Simulation summary

| Compound | Case | Method | Shortest Zr(adsorbate)-H(surface) bond length [Å] | Largest Δd(Zr-Cl) on adsorption [Å] |
|---|---|---|---|---|
| ZrCl₄ on 1 ML H-capped Ge(111) (one H atop each top Ge) | adsorbed without dissociation, 0.80/nm² | r2SCAN+rVV10 | 2.38 | 0.017 |